Relaxed structures from a DFT study of these cases:
- H2 adsorbed on a full inhibitor layer of isopropanol (bound by iPrOH → C3H7O* + ½ H2; 3.8 per nm²) on bare Ru(0001)
- the reaction C3H7O* + H2 → iPrOH + H* at a full inhibitor layer of isopropanol (bound by iPrOH → C3H7O* + ½ H2; 3.8 per nm²) on bare Ru(0001)

They can include metastable forms and reference structures, such as a clean host or a free molecule. Learned potentials proposed many of the starting structures, and made any amorphous part.

A slab (C18H44O6Ru100), relaxed in r2SCAN+rVV10 with the first 50 atoms held:
168
Lattice="13.485 0 0 -6.7425 11.6784 0 0 0 27.5" pbc="T T F"
Ru 0 1.557 6
Ru 2.697 1.557 6
Ru 5.394 1.557 6
Ru 8.091 1.557 6
Ru 10.788 1.557 6
Ru -1.349 3.893 6
Ru 1.348 3.893 6
Ru 4.045 3.893 6
Ru 6.742 3.893 6
Ru 9.439 3.893 6
Ru -2.697 6.229 6
Ru 0 6.229 6
Ru 2.697 6.229 6
Ru 5.394 6.229 6
Ru 8.091 6.229 6
Ru -4.046 8.564 6
Ru -1.349 8.564 6
Ru 1.348 8.564 6
Ru 4.045 8.564 6
Ru 6.742 8.564 6
Ru -5.394 10.9 6
Ru -2.697 10.9 6
Ru 0 10.9 6
Ru 2.697 10.9 6
Ru 5.394 10.9 6
Ru 1.348 0.779 8.126
Ru 4.045 0.779 8.126
Ru 6.742 0.779 8.126
Ru 9.439 0.779 8.126
Ru 12.136 0.779 8.126
Ru 0 3.114 8.126
Ru 2.697 3.114 8.126
Ru 5.394 3.114 8.126
Ru 8.091 3.114 8.126
Ru 10.788 3.114 8.126
Ru -1.349 5.45 8.126
Ru 1.348 5.45 8.126
Ru 4.045 5.45 8.126
Ru 6.742 5.45 8.126
Ru 9.439 5.45 8.126
Ru -2.697 7.786 8.126
Ru 0 7.786 8.126
Ru 2.697 7.786 8.126
Ru 5.394 7.786 8.126
Ru 8.091 7.786 8.126
Ru -4.046 10.121 8.126
Ru -1.349 10.121 8.126
Ru 1.348 10.121 8.126
Ru 4.045 10.121 8.126
Ru 6.742 10.121 8.126
Ru 5.41 1.566 10.247
Ru 10.782 1.563 10.209
Ru 1.357 3.9 10.217
Ru 6.73 3.905 10.244
Ru -2.693 6.228 10.246
Ru 8.09 6.209 10.236
Ru 4.045 8.549 10.218
Ru -4.041 8.574 10.249
Ru -5.386 10.895 10.216
Ru -0.009 10.903 10.227
Ru 8.081 1.549 10.263
Ru 0.007 1.562 10.269
Ru 2.696 1.565 10.257
Ru -1.352 3.888 10.27
Ru 4.046 3.873 10.266
Ru 9.456 3.896 10.256
Ru 0.007 6.231 10.258
Ru 2.681 6.237 10.269
Ru 5.412 6.239 10.265
Ru -1.349 8.565 10.27
Ru 1.355 8.558 10.271
Ru 6.733 8.554 10.284
Ru -2.699 10.881 10.268
Ru 2.694 10.9 10.27
Ru 5.394 10.898 10.261
Ru 1.347 0.728 12.305
Ru 6.727 0.742 12.316
Ru 4.043 0.83 12.276
Ru 9.481 0.788 12.301
Ru 12.094 0.801 12.292
Ru 0.051 3.147 12.309
Ru 2.712 3.098 12.329
Ru 5.377 3.129 12.303
Ru 10.808 3.099 12.33
Ru 4.091 5.429 12.278
Ru -1.345 5.453 12.29
Ru 1.352 5.456 12.343
Ru 6.681 5.456 12.304
Ru 9.471 5.488 12.313
Ru 0.023 7.728 12.298
Ru 8.107 7.726 12.304
Ru -2.71 7.768 12.312
Ru 2.695 7.788 12.345
Ru 5.395 7.777 12.346
Ru -4.054 10.146 12.326
Ru -1.342 10.122 12.316
Ru 1.3 10.143 12.305
Ru 4.048 10.078 12.291
Ru 6.779 10.148 12.294
Ru 8.039 3.121 12.353
H 8.598 3.596 13.847
O 4.054 8.61 13.832
O 10.806 1.511 13.852
O 1.455 3.911 13.852
O -3.994 6.981 13.876
O -5.482 10.91 13.86
O -0.078 10.91 13.873
H 7.78 2.969 13.993
H 4.725 0.564 15.064
H -0.49 1.922 15.139
H 3.643 4.8 15.087
H -2.652 5.054 15.127
H -1.73 6.566 15.149
H 2.631 10.383 15.098
H 3.596 3.046 15.234
H 7.029 8.978 15.231
H -2.008 9.652 15.24
C 10.939 1.333 15.271
H 6.236 1.435 15.332
C 1.656 3.993 15.281
H 1.353 6.12 15.322
C -3.853 6.822 15.291
C 4.094 8.825 15.254
C -5.826 11.033 15.251
C -0.308 10.964 15.292
H 6.665 11.495 15.265
H 11.139 0.262 15.418
H 2.058 1.171 15.353
H -0.462 8.815 15.412
H 4.925 9.52 15.423
H 8.803 1.184 15.493
H 8.294 5.148 15.472
H 7.498 6.722 15.539
H 5.227 7.014 15.507
H 1.96 8.792 15.487
C 5.667 0.548 15.622
C 3.137 3.971 15.59
H -0.115 5.17 15.556
C -2.589 6.048 15.584
H 1.184 3.099 15.704
H -1.579 3.215 15.651
H -3.742 7.833 15.7
C 2.796 9.472 15.68
C -1.025 9.699 15.722
C 12.119 2.148 15.752
C 0.945 5.223 15.799
C 8.386 6.17 15.849
H 3.498 6.853 15.846
H 0.68 11.004 15.766
C 1.924 0.253 15.931
H 9.466 2.778 15.893
C 7.591 9.659 15.876
C 9.643 1.702 15.961
C 4.361 7.511 15.951
H -4.887 9.261 16.002
H -3.854 11.426 15.997
H 5.446 0.599 16.692
H 3.3 4.06 16.668
H -2.434 5.942 16.661
H 2.817 9.722 16.744
H 12.345 1.929 16.799
H -1.151 9.677 16.808
H 1.595 0.511 16.941
H 1.057 5.305 16.883
H 8.422 6.14 16.941
H 7.112 9.702 16.857
H 9.687 1.425 17.017
H 4.549 7.673 17.015

A slab (C18H44O6Ru100), relaxed in r2SCAN+rVV10 with the first 50 atoms held:
168
Lattice="13.485 0 0 -6.7425 11.6784 0 0 0 27.5" pbc="T T F"
Ru 0 1.557 6
Ru 2.697 1.557 6
Ru 5.394 1.557 6
Ru 8.091 1.557 6
Ru 10.788 1.557 6
Ru -1.349 3.893 6
Ru 1.348 3.893 6
Ru 4.045 3.893 6
Ru 6.742 3.893 6
Ru 9.439 3.893 6
Ru -2.697 6.229 6
Ru 0 6.229 6
Ru 2.697 6.229 6
Ru 5.394 6.229 6
Ru 8.091 6.229 6
Ru -4.046 8.564 6
Ru -1.349 8.564 6
Ru 1.348 8.564 6
Ru 4.045 8.564 6
Ru 6.742 8.564 6
Ru -5.394 10.9 6
Ru -2.697 10.9 6
Ru 0 10.9 6
Ru 2.697 10.9 6
Ru 5.394 10.9 6
Ru 1.348 0.779 8.126
Ru 4.045 0.779 8.126
Ru 6.742 0.779 8.126
Ru 9.439 0.779 8.126
Ru 12.136 0.779 8.126
Ru 0 3.114 8.126
Ru 2.697 3.114 8.126
Ru 5.394 3.114 8.126
Ru 8.091 3.114 8.126
Ru 10.788 3.114 8.126
Ru -1.349 5.45 8.126
Ru 1.348 5.45 8.126
Ru 4.045 5.45 8.126
Ru 6.742 5.45 8.126
Ru 9.439 5.45 8.126
Ru -2.697 7.786 8.126
Ru 0 7.786 8.126
Ru 2.697 7.786 8.126
Ru 5.394 7.786 8.126
Ru 8.091 7.786 8.126
Ru -4.046 10.121 8.126
Ru -1.349 10.121 8.126
Ru 1.348 10.121 8.126
Ru 4.045 10.121 8.126
Ru 6.742 10.121 8.126
Ru 10.789 1.561 10.21
Ru 1.361 3.901 10.214
Ru -2.692 6.231 10.242
Ru 5.419 6.24 10.249
Ru 8.091 6.217 10.25
Ru 4.047 8.546 10.213
Ru -5.385 10.896 10.218
Ru -0.01 10.9 10.219
Ru 0.002 1.56 10.273
Ru 2.694 1.565 10.261
Ru 5.408 1.565 10.262
Ru 8.083 1.554 10.262
Ru -1.355 3.89 10.267
Ru 4.046 3.87 10.25
Ru 6.737 3.902 10.25
Ru 9.45 3.888 10.269
Ru 0.005 6.231 10.261
Ru 2.676 6.239 10.258
Ru -4.04 8.573 10.251
Ru -1.347 8.566 10.271
Ru 1.353 8.561 10.273
Ru 6.737 8.557 10.279
Ru -2.695 10.882 10.27
Ru 2.691 10.901 10.264
Ru 5.395 10.906 10.262
Ru 1.347 0.729 12.31
Ru 4.041 0.828 12.281
Ru 6.742 0.775 12.329
Ru 9.471 0.795 12.296
Ru 12.095 0.803 12.305
Ru 0.059 3.146 12.309
Ru 2.707 3.092 12.33
Ru 5.418 3.092 12.305
Ru 8.041 3.136 12.288
Ru 10.794 3.107 12.335
Ru 4.101 5.427 12.335
Ru 6.753 5.427 12.302
Ru -1.35 5.453 12.289
Ru 1.342 5.458 12.34
Ru 9.452 5.468 12.315
Ru 0.019 7.73 12.299
Ru 8.113 7.733 12.306
Ru -2.7 7.774 12.317
Ru 2.696 7.796 12.336
Ru 5.398 7.801 12.326
Ru -4.051 10.147 12.325
Ru -1.344 10.124 12.319
Ru 1.3 10.15 12.303
Ru 4.049 10.071 12.284
Ru 6.78 10.144 12.291
O 10.751 1.526 13.838
O 4.047 8.618 13.843
O 1.425 3.895 13.852
H 4.684 5.232 13.897
O -4.01 6.978 13.866
O -5.506 10.905 13.868
O -0.098 10.94 13.867
H 3.776 5.664 13.951
H 4.601 0.485 15.029
H 2.504 10.348 15.032
H -2.647 5.114 15.14
H 8.515 1.414 15.202
H 3.399 2.922 15.233
H -1.79 6.661 15.244
H 6.967 8.956 15.195
H -1.998 9.612 15.237
C -5.918 11.02 15.241
H 6.566 11.47 15.206
C 10.664 1.426 15.269
H 6.055 1.456 15.284
C 1.456 3.868 15.297
C -3.925 6.823 15.286
C 4.04 8.87 15.26
C -0.357 10.998 15.283
H 1.941 1.165 15.39
H 8.264 5.112 15.353
H -0.226 5.19 15.439
H 1.908 8.735 15.449
H -0.417 8.843 15.406
H 4.834 9.608 15.433
H 10.746 0.354 15.499
H -0.723 1.79 15.456
H 9.229 3.009 15.458
H 1.338 6.005 15.469
H 7.424 6.659 15.462
C 5.543 0.54 15.588
H 0.86 2.998 15.585
H -1.723 3.234 15.635
C -2.645 6.096 15.624
H 5.258 7.129 15.616
C 2.703 9.461 15.641
C 9.317 1.95 15.715
H -3.873 7.835 15.701
C -1.016 9.703 15.716
C 2.869 3.682 15.815
H 3.442 4.607 15.765
C 0.793 5.122 15.817
C 8.317 6.117 15.781
H 0.62 11.098 15.771
C 11.83 2.171 15.874
H 3.524 6.887 15.898
C 7.487 9.646 15.864
C 1.786 0.253 15.968
C 4.35 7.592 16.007
H -4.993 9.265 16.045
H -3.991 11.436 16.092
H 5.314 0.592 16.657
H -2.537 5.967 16.704
H 2.688 9.739 16.699
H 9.194 1.835 16.795
H -1.139 9.679 16.802
H 6.958 9.685 16.82
H 2.833 3.359 16.859
H 0.768 5.121 16.91
H 8.319 6.043 16.872
H 1.399 0.517 16.956
H 11.851 2.051 16.961
H 4.49 7.799 17.071

A slab (C18H42O6Ru100), relaxed in r2SCAN+rVV10 with the first 50 atoms held:
166
Lattice="13.485 0 0 -6.7425 11.6784 0 0 0 27.5" pbc="T T F"
Ru 0 1.557 6
Ru 2.697 1.557 6
Ru 5.394 1.557 6
Ru 8.091 1.557 6
Ru 10.788 1.557 6
Ru -1.349 3.893 6
Ru 1.348 3.893 6
Ru 4.045 3.893 6
Ru 6.742 3.893 6
Ru 9.439 3.893 6
Ru -2.697 6.229 6
Ru 0 6.229 6
Ru 2.697 6.229 6
Ru 5.394 6.229 6
Ru 8.091 6.229 6
Ru -4.046 8.564 6
Ru -1.349 8.564 6
Ru 1.348 8.564 6
Ru 4.045 8.564 6
Ru 6.742 8.564 6
Ru -5.394 10.9 6
Ru -2.697 10.9 6
Ru 0 10.9 6
Ru 2.697 10.9 6
Ru 5.394 10.9 6
Ru 1.348 0.779 8.126
Ru 4.045 0.779 8.126
Ru 6.742 0.779 8.126
Ru 9.439 0.779 8.126
Ru 12.136 0.779 8.126
Ru 0 3.114 8.126
Ru 2.697 3.114 8.126
Ru 5.394 3.114 8.126
Ru 8.091 3.114 8.126
Ru 10.788 3.114 8.126
Ru -1.349 5.45 8.126
Ru 1.348 5.45 8.126
Ru 4.045 5.45 8.126
Ru 6.742 5.45 8.126
Ru 9.439 5.45 8.126
Ru -2.697 7.786 8.126
Ru 0 7.786 8.126
Ru 2.697 7.786 8.126
Ru 5.394 7.786 8.126
Ru 8.091 7.786 8.126
Ru -4.046 10.121 8.126
Ru -1.349 10.121 8.126
Ru 1.348 10.121 8.126
Ru 4.045 10.121 8.126
Ru 6.742 10.121 8.126
Ru 5.403 1.563 10.24
Ru 10.785 1.56 10.212
Ru 1.358 3.899 10.222
Ru -2.696 6.23 10.243
Ru 8.091 6.217 10.237
Ru 4.044 8.552 10.216
Ru -5.389 10.897 10.218
Ru -0.004 10.898 10.242
Ru 0 1.562 10.272
Ru 2.703 1.566 10.288
Ru 8.09 1.554 10.266
Ru -1.356 3.89 10.266
Ru 4.045 3.877 10.259
Ru 6.743 3.894 10.261
Ru 9.446 3.893 10.272
Ru 0.004 6.237 10.257
Ru 2.684 6.238 10.267
Ru 5.407 6.238 10.262
Ru -4.036 8.576 10.252
Ru -1.339 8.557 10.27
Ru 1.345 8.553 10.259
Ru 6.729 8.552 10.28
Ru -2.7 10.886 10.256
Ru 2.692 10.912 10.254
Ru 5.394 10.904 10.261
Ru 1.335 0.729 12.306
Ru 4.093 0.792 12.307
Ru 6.719 0.763 12.322
Ru 9.435 0.772 12.322
Ru 12.087 0.802 12.303
Ru 0.045 3.146 12.31
Ru 2.694 3.125 12.328
Ru 8.044 3.138 12.292
Ru 10.789 3.116 12.334
Ru 5.409 3.153 12.307
Ru -1.359 5.449 12.288
Ru 4.094 5.427 12.281
Ru 6.712 5.423 12.309
Ru 1.346 5.456 12.328
Ru 9.443 5.47 12.325
Ru 8.113 7.733 12.299
Ru -2.702 7.772 12.314
Ru 0.02 7.772 12.308
Ru 2.69 7.794 12.343
Ru 5.381 7.787 12.341
Ru -4.076 10.139 12.313
Ru -1.329 10.135 12.316
Ru 1.346 10.132 12.281
Ru 4.044 10.077 12.284
Ru 6.778 10.146 12.295
O 10.755 1.537 13.826
O 4.014 8.636 13.845
O 1.407 3.952 13.86
O -4.024 7.001 13.854
O -5.519 10.936 13.879
O -1.23 11.605 13.884
H 2.479 10.419 15.023
H 3.559 4.9 15.106
H 6.481 11.535 15.123
H 1.733 1.383 15.218
H 1.301 6.249 15.206
C -5.979 11.152 15.225
H 8.596 1.286 15.315
C 10.739 1.466 15.262
H -0.674 2.016 15.311
H 3.487 3.151 15.292
C 1.562 4.117 15.286
H -2.634 5.289 15.284
C -3.981 6.947 15.284
H -1.837 6.87 15.324
C 3.989 8.902 15.26
H -1.251 9.341 15.28
H 0.239 11.26 15.254
C -0.843 11.449 15.258
H -0.193 5.342 15.44
H 7.373 6.679 15.366
H 1.844 8.815 15.429
H 7.037 9.057 15.366
H 4.794 9.627 15.434
H 10.905 0.408 15.509
H 6.092 1.901 15.48
H 9.196 2.942 15.467
H 8.295 5.178 15.467
H -1.785 3.36 15.578
C 3.037 4.089 15.624
H 5.162 7.133 15.614
H -3.989 7.989 15.62
C 2.656 9.522 15.627
C 0.861 5.386 15.715
C -2.684 6.297 15.707
H -2.631 10.345 15.728
C 9.38 1.904 15.76
C 11.878 2.305 15.797
H 1.064 3.26 15.751
C 8.273 6.224 15.786
C -1.549 10.237 15.831
C 1.641 0.517 15.877
H 3.429 6.937 15.915
H 2.641 0.115 16.047
C 5.612 1.063 15.993
H 4.538 1.251 16.021
C 4.272 7.623 16.014
C 7.483 9.842 15.982
H -4.989 9.543 16.256
H 3.19 4.201 16.701
H 2.639 9.799 16.685
H 1.225 0.835 16.836
H 9.324 1.828 16.849
H 0.939 5.522 16.797
H -2.611 6.233 16.795
H 11.981 2.179 16.878
H 8.218 6.265 16.877
H 6.899 9.944 16.9
H -1.302 10.107 16.888
H 5.987 1.016 17.018
H 4.428 7.831 17.075

A slab (C15H36O5Ru100), relaxed in r2SCAN+rVV10 with the first 50 atoms held:
156
Lattice="13.485 0 0 -6.7425 11.6784 0 0 0 27.5" pbc="T T F"
Ru 0 1.557 6
Ru 2.697 1.557 6
Ru 5.394 1.557 6
Ru 8.091 1.557 6
Ru 10.788 1.557 6
Ru -1.349 3.893 6
Ru 1.348 3.893 6
Ru 4.045 3.893 6
Ru 6.742 3.893 6
Ru 9.439 3.893 6
Ru -2.697 6.229 6
Ru 0 6.229 6
Ru 2.697 6.229 6
Ru 5.394 6.229 6
Ru 8.091 6.229 6
Ru -4.046 8.564 6
Ru -1.349 8.564 6
Ru 1.348 8.564 6
Ru 4.045 8.564 6
Ru 6.742 8.564 6
Ru -5.394 10.9 6
Ru -2.697 10.9 6
Ru 0 10.9 6
Ru 2.697 10.9 6
Ru 5.394 10.9 6
Ru 1.348 0.779 8.126
Ru 4.045 0.779 8.126
Ru 6.742 0.779 8.126
Ru 9.439 0.779 8.126
Ru 12.136 0.779 8.126
Ru 0 3.114 8.126
Ru 2.697 3.114 8.126
Ru 5.394 3.114 8.126
Ru 8.091 3.114 8.126
Ru 10.788 3.114 8.126
Ru -1.349 5.45 8.126
Ru 1.348 5.45 8.126
Ru 4.045 5.45 8.126
Ru 6.742 5.45 8.126
Ru 9.439 5.45 8.126
Ru -2.697 7.786 8.126
Ru 0 7.786 8.126
Ru 2.697 7.786 8.126
Ru 5.394 7.786 8.126
Ru 8.091 7.786 8.126
Ru -4.046 10.121 8.126
Ru -1.349 10.121 8.126
Ru 1.348 10.121 8.126
Ru 4.045 10.121 8.126
Ru 6.742 10.121 8.126
Ru 10.785 1.56 10.209
Ru 1.356 3.9 10.218
Ru -2.695 6.232 10.242
Ru 8.09 6.217 10.236
Ru 4.043 8.552 10.218
Ru -5.389 10.894 10.21
Ru 8.087 1.549 10.257
Ru 0 1.564 10.264
Ru 2.702 1.564 10.254
Ru 5.399 1.553 10.252
Ru -1.357 3.892 10.268
Ru 4.048 3.88 10.254
Ru 6.742 3.895 10.251
Ru 9.448 3.888 10.265
Ru 0 6.236 10.259
Ru 2.682 6.24 10.268
Ru 5.408 6.237 10.261
Ru -4.037 8.574 10.255
Ru -1.343 8.564 10.27
Ru 1.349 8.555 10.262
Ru 6.734 8.555 10.285
Ru -2.692 10.889 10.257
Ru -0.007 10.9 10.254
Ru 2.692 10.909 10.256
Ru 5.396 10.903 10.263
Ru 1.347 0.736 12.286
Ru 4.075 0.796 12.313
Ru 6.761 0.764 12.341
Ru 9.43 0.77 12.326
Ru 12.093 0.801 12.296
Ru 0.05 3.145 12.309
Ru 2.69 3.119 12.308
Ru 5.411 3.131 12.334
Ru 8.06 3.141 12.282
Ru 10.792 3.11 12.332
Ru -1.36 5.448 12.289
Ru 4.095 5.426 12.278
Ru 6.71 5.421 12.301
Ru 1.349 5.455 12.331
Ru 9.441 5.469 12.313
Ru 8.112 7.725 12.306
Ru -2.703 7.78 12.331
Ru 0.021 7.777 12.31
Ru 2.692 7.791 12.342
Ru 5.383 7.786 12.341
Ru -1.346 10.094 12.309
Ru 4.046 10.077 12.285
Ru 6.779 10.146 12.301
Ru -4.042 10.157 12.323
Ru 1.301 10.158 12.29
H 5.414 1.56 13.403
O 10.775 1.521 13.818
O 4.03 8.632 13.838
O -5.435 10.942 13.832
O 1.433 3.931 13.852
O 9.447 6.943 13.872
H 2.111 1.36 15.133
H 3.576 4.913 15.06
H 8.268 4.881 15.132
H -2.613 5.072 15.054
H 2.527 10.41 15.072
H -0.566 1.871 15.201
C 10.827 1.402 15.253
H 3.585 3.163 15.269
C 1.616 4.057 15.28
H 1.283 6.18 15.28
H 7.334 6.365 15.322
C 9.462 6.667 15.282
C 4.048 8.887 15.257
C -5.587 11.124 15.251
H 8.68 1.313 15.41
H -1.88 6.657 15.367
H 4.871 9.599 15.412
H -6.6 11.525 15.39
H 10.962 0.331 15.454
H -0.179 5.215 15.482
H 1.913 8.803 15.483
H 7.379 9.044 15.452
H 3.195 0.035 15.562
H 9.367 2.936 15.587
H -1.603 3.245 15.592
C 3.096 4.085 15.592
C 8.242 5.848 15.643
C -2.712 5.999 15.63
H 5.216 7.107 15.568
C 2.192 0.442 15.718
H 1.162 3.164 15.725
C 2.729 9.51 15.661
C 9.514 1.88 15.831
C 12.027 2.176 15.754
C 0.873 5.284 15.757
H -4.071 7.634 15.786
H -4.421 9.452 15.842
H 3.486 6.919 15.892
C -5.457 9.784 15.929
C 4.335 7.596 15.988
H 3.259 4.218 16.665
H 8.194 5.682 16.722
H -2.661 5.767 16.697
H 2.739 9.777 16.721
H 2.061 0.676 16.777
H 12.187 1.996 16.82
H 0.949 5.385 16.842
H 9.51 1.767 16.917
H 4.507 7.789 17.05
H 7.771 9.857 16.989

A slab (C15H36O5Ru100), relaxed in r2SCAN+rVV10 with the first 50 atoms held:
156
Lattice="13.485 0 0 -6.7425 11.6784 0 0 0 27.5" pbc="T T F"
Ru 0 1.557 6
Ru 2.697 1.557 6
Ru 5.394 1.557 6
Ru 8.091 1.557 6
Ru 10.788 1.557 6
Ru -1.348 3.893 6
Ru 1.348 3.893 6
Ru 4.045 3.893 6
Ru 6.742 3.893 6
Ru 9.44 3.893 6
Ru -2.697 6.228 6
Ru 0 6.228 6
Ru 2.697 6.228 6
Ru 5.394 6.228 6
Ru 8.091 6.228 6
Ru -4.045 8.564 6
Ru -1.348 8.564 6
Ru 1.348 8.564 6
Ru 4.045 8.564 6
Ru 6.742 8.564 6
Ru -5.394 10.9 6
Ru -2.697 10.9 6
Ru 0 10.9 6
Ru 2.697 10.9 6
Ru 5.394 10.9 6
Ru 1.348 0.779 8.126
Ru 4.045 0.779 8.126
Ru 6.742 0.779 8.126
Ru 9.44 0.779 8.126
Ru 12.136 0.779 8.126
Ru 0 3.114 8.126
Ru 2.697 3.114 8.126
Ru 5.394 3.114 8.126
Ru 8.091 3.114 8.126
Ru 10.788 3.114 8.126
Ru -1.348 5.45 8.126
Ru 1.348 5.45 8.126
Ru 4.045 5.45 8.126
Ru 6.742 5.45 8.126
Ru 9.44 5.45 8.126
Ru -2.697 7.786 8.126
Ru 0 7.786 8.126
Ru 2.697 7.786 8.126
Ru 5.394 7.786 8.126
Ru 8.091 7.786 8.126
Ru -4.045 10.121 8.126
Ru -1.348 10.121 8.126
Ru 1.348 10.121 8.126
Ru 4.045 10.121 8.126
Ru 6.742 10.121 8.126
Ru 10.783 1.56 10.211
Ru 1.357 3.9 10.218
Ru -2.694 6.234 10.241
Ru 8.09 6.215 10.235
Ru 4.044 8.551 10.217
Ru -5.389 10.894 10.21
Ru 0.001 1.565 10.266
Ru 2.699 1.568 10.255
Ru 5.399 1.554 10.252
Ru 8.09 1.551 10.253
Ru -1.356 3.891 10.269
Ru 4.048 3.878 10.254
Ru 6.742 3.894 10.253
Ru 9.448 3.887 10.265
Ru 0.002 6.237 10.259
Ru 2.683 6.239 10.268
Ru 5.408 6.238 10.262
Ru -4.036 8.575 10.253
Ru -1.34 8.561 10.265
Ru 1.348 8.554 10.261
Ru 6.733 8.554 10.285
Ru -2.692 10.889 10.266
Ru -0.009 10.9 10.261
Ru 2.691 10.91 10.256
Ru 5.396 10.904 10.262
Ru 1.344 0.734 12.289
Ru 4.077 0.816 12.308
Ru 6.758 0.782 12.335
Ru 9.43 0.768 12.33
Ru 12.094 0.801 12.298
Ru 0.052 3.145 12.31
Ru 2.707 3.111 12.32
Ru 5.411 3.124 12.308
Ru 8.043 3.138 12.286
Ru 10.79 3.113 12.334
Ru -1.36 5.449 12.29
Ru 4.093 5.426 12.278
Ru 6.71 5.424 12.303
Ru 1.35 5.454 12.332
Ru 9.444 5.469 12.31
Ru 8.111 7.724 12.303
Ru -2.705 7.781 12.327
Ru 0.024 7.777 12.31
Ru 2.691 7.792 12.342
Ru 5.385 7.786 12.343
Ru -1.343 10.092 12.332
Ru 1.315 10.149 12.293
Ru 4.047 10.079 12.283
Ru 6.775 10.148 12.3
Ru -4.057 10.151 12.321
H 5.401 0.008 13.391
O 10.774 1.523 13.818
O 1.44 3.928 13.85
O 4.031 8.634 13.834
O -5.448 10.939 13.837
O 9.453 6.945 13.871
H 3.589 4.887 15.077
H -2.618 5.06 15.052
H 2.521 10.405 15.062
H 2.088 1.346 15.151
H -0.576 1.874 15.218
H 8.271 4.894 15.156
C 10.817 1.401 15.253
H 3.577 3.135 15.268
C 1.619 4.05 15.279
H 1.311 6.177 15.279
H 7.349 6.387 15.337
H -1.864 6.64 15.337
C 9.479 6.673 15.281
C 4.047 8.89 15.254
C -5.616 11.111 15.255
H 8.67 1.303 15.4
H 7.354 9.029 15.442
H 4.867 9.606 15.409
H -6.63 11.51 15.387
H 10.954 0.329 15.452
H -0.163 5.229 15.478
H 1.912 8.798 15.483
H 3.162 0.022 15.608
H 9.35 2.928 15.582
H -1.619 3.245 15.608
C 3.098 4.059 15.598
C -2.699 5.994 15.619
H 5.226 7.117 15.566
C 2.155 0.429 15.74
H 1.152 3.162 15.72
C 8.255 5.867 15.658
C 2.725 9.509 15.656
C 9.5 1.873 15.825
C 12.012 2.174 15.765
C 0.889 5.286 15.754
H -4.04 7.642 15.782
H -4.451 9.439 15.843
H 3.496 6.916 15.887
C -5.487 9.768 15.927
C 4.34 7.6 15.985
H 3.255 4.179 16.673
H 8.212 5.712 16.739
H -2.635 5.773 16.687
H 2.736 9.783 16.714
H 2.002 0.667 16.796
H 12.164 1.99 16.832
H 0.965 5.384 16.84
H 9.491 1.758 16.912
H 4.51 7.793 17.047
H 7.736 9.833 16.985
